1. La6GeAs5 (C2/m): r2SCAN+rVV10 per-atom electron population of the occupied La(5d) states 2.0, per-atom electron population of the occupied La(4f) states 0.1, occupied La 4f band centre relative to E_F -1.02 eV, per-atom electron population of the occupied Ge(4s) states 1.5, occupied Ge 4s band centre relative to E_F -7.01 eV, per-atom electron population of the occupied Ge(4p) states 3.0
2. Ca2Ni3Ge2 (C2/m): r2SCAN meta-GGA L* 74, a* (CIELAB colour) 0.00, colour coordinate b* 4, C* 4